First-principles data

crystal & symmetry & system & functional & remark & result \\
\hline
hexagonal Nd3BeAlS7 & P63mc, No. 186 & - & r2SCAN & 4f moments left out & net magnetization 0.00 Bohr magnetons per atom \\
cubic NiSn2 & Fm-3m, No. 225 & - & r2SCAN & - & calculated energy gap 0.00 eV \\
tetragonal Tl2CdTe4 & I-4, No. 82 & - & HSE06 & - & calculated energy gap 0.70 eV \\
SeO2 & Pmc21 & - & r2SCAN+rVV10 & - & self-trapping energy for holes 0.42 eV; position of the hole polaron level relative to the valence band edge 1.29 eV \\
tetragonal Ru2NbGe & I4/mmm, No. 139 & (101) slab & r2SCAN & - & surface energy γ 2.10 J m-2 \\
orthorhombic Li2MgSnSe4 & Aem2, No. 39 & - & the study of doping limits (r2SCAN+rVV10, against HSE06's band edges) & - & p-type dopability limit above the valence band edge 0.97 eV; depth of the n-type pinning level below the bottom of the conduction band 0.97 eV; lower of the n-type and p-type doping limits 0.97 eV \\
NaLiMg3W5N10 & Pm & - & r2SCAN & - & mean atomic volume 10.0 Å3/atom \\
rhombohedral Pt3Au & R-3m, No. 166 & - & r2SCAN & - & ρ 20.55 g/cm3; formation energy with respect to competing phases 23 meV atom⁻¹; cohesive energy Ec 5.09 eV per atom; DOS at EF 1.32 per eV per atom \\